DFT results

| Formula | Space group | Theory | Energy of formation [eV/atom] | experiment |
|---|---|---|---|---|
| NaSr(BF4)(SO4) | Pmmn | HSE06 | -2.7 | - |
| AcSi2 | P4_2/mmc | r2SCAN+rVV10 | -0.6 | - |
| Al8Ni6Pt4TiZn | P-6m2 | r²SCAN | -0.7 | - |
| AsCaLaTe | R3m | r2SCAN+rVV10 | -1.8 | - |
| F2O4SSn | P2_1/c | r²SCAN | -1.8 | - |
| α-cristobalite GeO2 | P41212 | HSE06 | -1.7 | GeO2 (phase not stated): formation enthalpy -138.7 kcal/mol, or -2.005 eV/atom (crystalline) |
| Sc5Pt26Te10 | P2/m | r²SCAN | -0.7 | - |
| barium magnesium fluoride | Cmc2_1 | r2SCAN+rVV10 | -4.1 | - |
| Br24Ca3GdLaTh3 | Pm | r2SCAN+rVV10 | -2.1 | - |
| CaAl4 | I4/mmm | r²SCAN | -0.2 | - |
| O10Pb3Ru3 | Imm2 | r²SCAN | -1.2 | - |
| NiTe3 | Pnnm | r2SCAN+rVV10 | -0.1 | - |